Calculated properties

ordered Hf₀.₅Zr₀.₅O₂ [Pc, no. 7], nearest-neighbor Ga(Hf)–V(O) pair, polar orthorhombic phase, Hf and Zr in alternate (001) planes, charge +1, on the O site with 2 Hf at 2.04 to 2.14 Å and 1 Zr at 2.17 Å, atom: O with 1 Ga at 1.96 Å, 2 Zr at 2.20 to 2.33 Å and 1 Hf at 2.44 Å, 2.0 Å from the defect
functional: r²SCAN
Bader charge of O (ground state): -1.35 e
change in the Bader charge of O (from the perfect crystal): 0.00 e